First-principles data

optB86b-vdW gives a Se substitutional on I (site 2 of 2) in SrI2 (#166) (1 in 16) a total spin moment per cell of 1 μB and a maximum site-projected spin moment of 0.448 μB.

DFT-r2SCAN predicts that a Ni substitutional on Ga in zinc-blende GaSb (1 in 16) (remark: doubtful: the moment doesn't fit the electron count, so bands are partly filled on this k-mesh) has a total spin moment per cell of 1.889 μB and a maximum site-projected spin moment of 0.900 μB.

DFT-PBEsol predicts that Ni substituting for In in InN (F-43m) (12.5% Ni) (remark: doubtful: the moment doesn't fit the electron count, so bands are partly filled on this k-mesh) has a total spin moment per cell of 0.812 μB and a maximum site-projected spin moment of 0.538 μB.

TASK predicts that a W substitutional on vanadium in TiAl3-type VPd3 (1 in 8) (remark: doubtful) has a total spin moment per cell of 13.91 μB.

BEEF-vdW predicts that a Re substitutional on Y in rock-salt YN (#225) (1 in 16) has a total spin moment per cell of 2.002 μB and a maximum site-projected spin moment of 1.414 μB.

PBEsol+SOC gives a Co substitutional on Ru in RuRhNi2Al4 (#123) (1 in 4) (remark: doubtful) a total spin moment per cell of 1.039 μB.

revTPSS predicts that a neutral Br vacancy (site 2 of 2) in Ag4Br3I (I-42m) (32-atom cell) (remark: doubtful: the moment doesn't fit the electron count, so bands are partly filled on this k-mesh) has a total spin moment per cell of 0.782 μB and a maximum site-projected spin moment of 0.051 μB.

r2SCAN+rVV10 gives a Cu substitutional on Fe in Ba3FeO4 (#167) (1 in 4) a total spin moment per cell of 13 μB and a maximum site-projected spin moment of 3.219 μB.

DFT-r2SCAN predicts that a Sn substitutional on Al in Rh2O3(II)-type Al2O3 (1 in 16) (remark: doubtful: the cell isn't fully relaxed) has a total spin moment per cell of 1 μB and a maximum site-projected spin moment of 0.222 μB.

vdW-DF-cx predicts that Ru substituting for Fe in LiLa2FeO6 (R-3) (1 in 4) (remark: not the ground state) has a total spin moment per cell of 11.96 μB and a maximum site-projected spin moment of 2.269 μB.

mBEEF predicts that a Si substitutional on P (site 2 of 2) in RbP2H3O6 (#2) (1 in 4) has a total spin moment per cell of 0.999 μB and a maximum site-projected spin moment of 0.116 μB.

DFT-r2SCAN predicts that an Ir substitutional on Mo in BaMoO4 (#15) (1 in 4) has a total spin moment per cell of 1 μB, a maximum site-projected spin moment of 0.464 μB and a 50th-percentile optical transition energy of 7.779 eV.

PBEsol+U predicts that a S substitutional on O (2-fold site) in Sc2V2O7 (#12) (14.3% S) has a total spin moment per cell of 2 μB and a maximum site-projected spin moment of 1.106 μB.

DD-RSH-CAM predicts that a Co substitutional on Ca in cubic CaSiO3 perovskite (#221) (25% Co) has a total spin moment per cell of 3 μB.

rSCAN gives Te substituting for As in K4Na2AsBi (P-6m2) (1 in 4) (remark: doubtful) a total spin moment per cell of 0.238 μB and a maximum site-projected spin moment of 0.008 μB.

DFT-r2SCAN gives a Ge substitutional on P in Na3MgHP2O8 (#2) (1 in 6) a total spin moment per cell of 1 μB and a maximum site-projected spin moment of 0.565 μB.